Simulation summary

Crystal  Space group  Functional  Result
Sc5SbSe4  Immm  r2SCAN  4p orbital population per Se atom (occupied states) 4.8; occupied Se 4p band centre relative to EF -5.22 eV
GaHfPtRh  I-4m2  r2SCAN  5d orbital population per Hf atom (occupied states) 3.0; occupied Hf 5d band centre relative to EF -3.71 eV; 4d orbital population per Rh atom (occupied states) 8.3; occupied Rh 4d band centre relative to EF -3.15 eV; 5d orbital population per Pt atom (occupied states) 8.8; occupied Pt 5d band centre relative to EF -4.50 eV
Zr2TiNi3PdAs4  Pm  r2SCAN  4d orbital population per Pd atom (occupied states) 9.1; occupied Pd 4d band centre relative to EF -4.16 eV; 4s orbital population per As atom (occupied states) 1.6; occupied As 4s band centre relative to EF -12.14 eV; 4p orbital population per As atom (occupied states) 3.8; occupied As 4p band centre relative to EF -4.30 eV
Co2NbTi  P4/mmm  r2SCAN  3d orbital population per Ti atom (occupied states) 2.9; occupied Ti 3d band centre relative to EF -2.18 eV; 4d orbital population per Nb atom (occupied states) 4.4; occupied Nb 4d band centre relative to EF -2.44 eV; 3d orbital population per Co atom (occupied states) 7.7; occupied Co 3d band centre relative to EF -2.59 eV
Y2Rh5ZnGa2  P4/mbm  r2SCAN  4s orbital population per Ga atom (occupied states) 1.1; occupied Ga 4s band centre relative to EF -7.38 eV; 4p orbital population per Ga atom (occupied states) 2.2; occupied Ga 4p band centre relative to EF -3.31 eV
Au3CuLa2  Fmmm  r2SCAN  5d orbital population per La atom (occupied states) 2.2; occupied La 5d band centre relative to EF -2.66 eV; 4f orbital population per La atom (occupied states) 0.2; occupied La 4f band centre relative to EF -2.27 eV; 3d orbital population per Cu atom (occupied states) 9.7; occupied Cu 3d band centre relative to EF -2.70 eV
SrCuW2O8  P-1  r2SCAN+U  3d orbital population per Cu atom (occupied states) 9.2; band center ε_3d − E_VBM of occupied Cu states -3.19 eV; 5d orbital population per W atom (occupied states) 3.0; band center ε_5d − E_VBM of occupied W states -4.00 eV; 2p orbital population per O atom (occupied states) 4.9; band center ε_2p − E_VBM of occupied O states -2.43 eV
Cr2Si2Yb  I4/mmm  r2SCAN  3p orbital population per Si atom (occupied states) 3.1; occupied Si 3p band centre relative to EF -2.97 eV